Computed values

At the r2SCAN on HSE06 geometries level, a vacancy on the oxygen sublattice in monoclinic zirconium dioxide (space group P2₁/c) (charge -1, spin 1/2, on the O site with 4 Zr at a mean 2.21 Å, about C1 symmetry, nucleus: Zr with 7 O at 2.05 to 2.29 Å, 5.81 Å from the atom with the most spin) (remark: hardly checked against measurements for such a metal; the orbital term is left out, and may be large; the isotropic part lacks core polarization; in a test radical the isotropic part was over 25% off the all-electron value) shows an axial ⁹¹Zr hyperfine coupling b (A∥ = a + 2b) of 0.65 MHz.